First-principles data

The (10-10) surface plane of Al1 B6 Hf2 (space group P6/mmm, #191) (4.6 Å thick layer) was studied in PBEsol, where its surface formation energy equals 3.58 J/m2.